Calculated properties

DFT-r2SCAN predicts that the brownmillerite Ca2MnGaO5(110) surface (Ima2, orthorhombic) (a half-occupied layer of Mn termination above CaO) has a surface energy γ of 1.5 J/m^2.